DFT results

RuSbTa (space group F-43m, cubic) by r²SCAN (remark: signs depend on the cell's orientation) => piezoelectric constant d14 -14.6 pC/N
FGaO (space group P4<sub>1</sub>2<sub>1</sub>2, tetragonal) by r²SCAN => frequency of the strongest IR mode 757 cm-1, integrated intensity of the strongest infrared absorption band 261 km/mol, combined IR intensity of all vibrational modes 1257 km/mol, ω<sub>LO</sub>,max 818 cm-1
CuS<sub>4</sub>SnV (space group Imma, orthorhombic) by HSE => electronic contribution to the dielectric constant 8.74, refractive index n 2.96, linear birefringence 0.231, below-gap reflectance 0.244, electronic part of the polarisability (α<sub>el</sub>) 22.9 Å³ per formula unit
P<sub>4</sub>Si<sub>2</sub>Sr<sub>3</sub> (space group C2/c, monoclinic), calculated at 600 K by r²SCAN+rVV10 => cutoff frequency for 50% of the phonon heat transport in 100 nm grains 55 cm-1, cutoff frequency for 90% of the phonon heat transport in 100 nm grains 140 cm-1